HSE06 predicts that aluminum at a substitutional site paired with gold at a substitutional site in silicon (charge -1, spin 1/2, about Cs symmetry, nucleus: Si with 4 Si at 2.36 Å, 3.82 Å from the atom with the most spin, mean of 2 alike) (remark: the isotropic part lacks core polarization) has a ²⁹Si principal hyperfine coupling constant (smallest in magnitude) of -18.7 MHz, an intermediate-magnitude principal value of the ²⁹Si hyperfine tensor of -19.3 MHz and a ²⁹Si principal hyperfine coupling constant of largest magnitude of -31.5 MHz.